α-aluminum oxide (R-3c, no. 167), Ru replacing Al, net spin 2 μB at charge -3 and 1 μB at charge -4, in a metastable form at charge -3 / r²SCAN (remark: one charge is never the lowest (negative U); an unsure charge correction; one vibration describes it poorly; such values missed their lab check) / Huang Rhys factor (charge -3, from the geometry of charge -4) 65 / effective phonon energy (charge -3, along the -3/-4 configuration coordinate) 40 meV / effective phonon energy (charge -4, along the -3/-4 configuration coordinate) 47 meV / emission width at 0 K (hole capture at charge -4) 0.55 eV
gaseous ReO3, name: rhenium trioxide / ωB97M-V//ωB97X-D3(BJ) / change in the cation's energy on relaxing from the neutral's geometry -0.56 eV / change in the anion's energy on relaxing from the neutral's geometry -0.27 eV
gaseous Zr(OMe)3(SMe), name: (methanethiolato)trimethoxozirconium / r2SCAN-D4//ωB97X-D3(BJ) (remark: not checked against measurements) / vertical ionization energy 8.06 eV / adiabatic ionization energy 7.75 eV
an isolated pair of neutral Sn and La atoms, lowest electronic state found, positive if the La end is positive / scalar-relativistic r2SCAN / dipole moment (0.35 Å apart) 1.83 D / dipole moment (0.4 Å apart) 1.36 D / dipole moment (0.45 Å apart) 1.10 D / dipole moment (0.5 Å apart) -0.13 D / dipole moment (0.6 Å apart) 2.03 D / dipole moment (0.7 Å apart) 0.32 D